DFT results

Crystal & System & Theory & Remark & C_Q (e²qQ/h) of ¹¹⁵In [MHz] & η$_{Q}$ \\
\hline
amorphous In-Zn oxide (In:Zn = 2:1) & In atom (bonded to 5 O at 2.08 to 2.27 Å), defect-free, quenched sample 2 & r2SCAN meta-GGA & such values missed their lab check, which had only other elements; a learned potential made the glass & 282 & 0.85 \\